Calculated properties

crystal; case; theory; remark; vacuum-level shift ΔE_vac from the unmodified surface, with the slab-interior potential as reference [eV]
initially bare bixbyite In2O3(111), after replacing 1.7 O per nm² by 2 Br each; 1.78 nm² cell; r²SCAN+rVV10; -; 0.50
bare HfO2(001) (monoclinic, rearranged, 5.7 HCl adsorbed per nm²); lateral cell area of 1.05 nm²; rev-vdW-DF2//r²SCAN+rVV10; a rebuilt layer, which a real surface needn't reach; 0.02
silanol-terminated alpha-quartz SiO2 (0001) surface (9.7 geminal OH/nm²) after a HCl uptake of 1.4 molecules/nm²; lateral cell area of 1.44 nm²; RPBE//r²SCAN+rVV10; -; 0.26
AlN(10-10) (initially clean) + 9.7 HCl(ads) per nm²; lateral cell area of 0.93 nm²; HSE06//r²SCAN+rVV10; a rebuilt layer, which a real surface needn't reach; 2.80
originally bare (0001) face of alpha-Al2O3 with 5.1 oxygen atoms removed per square nanometer and 2 Br put in place of each; lateral cell area of 1.37 nm²; RPBE//r²SCAN+rVV10; a rebuilt layer, which a real surface needn't reach; 3.12
hydroxylated wurtzite ZnO(0001), with 5.6 bridging OH per nm², after replacing 1.8 OH per nm² by F; 1.08 nm² cell; rev-vdW-DF2//r²SCAN+rVV10; the polar slab has an unscreened field; 0.80
a rearranged form of amorphous Si3N4 with NH2 and NH, after adsorbing 3.4 HF per nm²; 1.16 nm² cell; HSE06//r²SCAN+rVV10; "a rebuilt layer, which a real surface needn't reach; one patch of a glass that a learned potential made"; 0.27
monolayer MoS2 with 2.9 × 10¹⁴ cm⁻² of adsorbed hydrogen; lateral cell area of 1.40 nm²; RPBE//r²SCAN+rVV10; -; -0.12
initially bare Si(111), with adatoms and rest atoms (2×2), after adsorbing 7.8 H per nm²; 1.53 nm² cell; r²SCAN+rVV10; "a rebuilt layer, which a real surface needn't reach; this method missed its lab check on level shifts"; -0.30
initially bare Si0.5Ge0.5(100), with buckled dimers (p(2×2)), after adsorbing 8.2 F per nm²; lateral cell area of 1.23 nm²; HSE06//r²SCAN+rVV10; "a rebuilt layer, which a real surface needn't reach; one random arrangement of the alloy; r2SCAN+rVV10 missed its lab check on level shifts"; 0.98
fluorinated rutile SnO2(110) surface (4.7 terminal and 4.7 bridging F per nm²) after adsorption of 6.2 HF per nm²; lateral cell area of 1.29 nm²; rev-vdW-DF2//r²SCAN+rVV10; "a rebuilt layer, which a real surface needn't reach; sensitive to the slab's thickness"; -1.29
rearranged OH-terminated amorphous InGaZnO4 with 3.4 OH/nm² replaced by Br; lateral cell area of 1.16 nm²; HSE06//r²SCAN+rVV10; "a rebuilt layer, which a real surface needn't reach; one patch of a glass that a learned potential made"; 0.71